Calculated properties

am-InGaZnO4, Ga atom (bonded to 4 O; to 5 O without the defect; 2.75 Å from the defect) at interstitial H (charge +1; as a hydroxyl; nearest metals Zn at 2.2 Å, Ga at 2.4 Å, In at 2.7 Å, Ga at 2.8 Å and In at 2.9 Å) by r²SCAN (remark: such values missed their lab check; a learned potential made the glass) → quadrupole interaction constant C_Q of the ⁷¹Ga nucleus -21.5 MHz, EFG asymmetry parameter η 0.48
a-InGaO (In:Ga = 2:1), Ga atom (bonded to 4 O; 3.44 Å from the defect) at an O vacancy (charge +2; the missing O was bonded to 3 In and 1 Ga; nearest metals In at 2.1 Å, Ga at 2.1 Å, In at 2.4 Å, In at 2.7 Å and Ga at 3.1 Å) by LAK on r²SCAN geometries (remark: such values missed their lab check; a learned potential made the glass) → quadrupole interaction constant C_Q of the ⁷¹Ga nucleus 28.1 MHz